Simulation summary

[DFT-r2SCAN] O interstitial in an amorphous In-Zn mixed oxide (In:Zn = 2:1 by moles of metal), charge state -1, bonded neighbors of O: Zn (1.98 Å), Zn (2.03 Å), In (2.16 Å) (remark: a learned potential made the glass): Bader charge of that O = -0.97 e
[DFT-r2SCAN] interstitial O in amorphous InGaZnO4 (cooled at 270 K/ps), charge -1, with O bonded to Ga at 1.97 Å, In at 2.15 Å, In at 2.16 Å, In at 2.36 Å (remark: a learned potential made the glass): Bader charge of that O = -1.31 e
[DFT-r2SCAN] O interstitial in an amorphous In-Ga mixed oxide (In:Ga = 3:1 by moles of metal), charge -1, with O bonded to In at 2.08 Å, In at 2.09 Å, In at 2.16 Å, In at 2.24 Å (remark: a learned potential made the glass): Bader charge of that O = -1.28 e
[DFT-r2SCAN] O interstitial in amorphous Ga2O3, q = -1, d(O–Ga) = 1.94, 2.10, 2.21 Å (remark: a learned potential made the glass): Bader charge of that O = -0.92 e
[DFT-r2SCAN] O interstitial in an amorphous In-Zn mixed oxide (In:Zn = 5:1 by moles of metal), charge -1, with O bonded to Zn at 2.11 Å, In at 2.24 Å, In at 2.24 Å, In at 2.38 Å (remark: a learned potential made the glass): Bader charge of that O = -1.05 e
[DFT-r2SCAN] oxygen interstitial (O_i) in a-In-Ga-Zn-O with In:Ga:Zn = 3:1:1, charge state -1, bonded neighbors of O: Ga (1.93 Å), Ga (1.95 Å), In (2.10 Å) (remark: a learned potential made the glass; a lower form of another sort isn't counted): Bader charge of that O = -1.17 e
[DFT-r2SCAN] oxygen interstitial (O_i) in a-In-Ga-Zn-O with In:Ga:Zn = 1:3:2, charge -1, with O bonded to Ga at 1.99 Å, Ga at 2.10 Å, Zn at 2.26 Å, Ga at 2.27 Å (remark: a learned potential made the glass; a lower form of another sort isn't counted): Bader charge of that O = -1.04 e
[DFT-r2SCAN] O interstitial in an amorphous In-Zn mixed oxide (In:Zn = 1:3 by moles of metal), charge -1, with O bonded to Zn at 1.97 Å, Zn at 2.00 Å, Zn at 2.03 Å, In at 2.20 Å (remark: a learned potential made the glass): Bader charge of that O = -1.19 e